Simulation summary

pyroxene-type BiGaO3, temp. 600 K / r²SCAN / percentage ratio of third-order to harmonic forces under classical thermal sampling: 22 / percent of heat-carrying phonon scattering due to four-phonon processes: 21 / percent of lattice heat conduction due to interband phonon tunneling: 36
Sr6TeSe5 (C2/m), holes / r2SCAN+SOC / highest power factor normalised by the relaxation time at 300 K: 6.2 ×10¹⁰ W/(m K² s) / highest power factor normalised by the relaxation time at 600 K: 16 ×10¹⁰ W/(m K² s) / highest power factor normalised by the relaxation time at 900 K: 24 ×10¹⁰ W/(m K² s)
lenaite (silver iron sulfide) / r²SCAN (remark: without LO-TO splitting) / maximum zone-center phonon frequency (no LO-TO splitting): 368 cm⁻¹
hexagonal trititanium aluminide (P6_3/mmc, hexagonal) / r²SCAN / mean linear expansion coefficient α at 100 K: 3.9 ppm/°C / mean linear expansion coefficient α at 200 K: 7.2 ppm/°C / mean linear expansion coefficient α at 300 K: 8.3 ppm/°C / mean linear expansion coefficient α at 400 K: 8.7 ppm/°C / mean linear expansion coefficient α at 500 K: 9.0 ppm/°C / mean linear expansion coefficient α at 700 K: 9.3 ppm/°C; vs expt.: linear thermal expansion coefficient = 12 10⁻⁶/K (D0_19)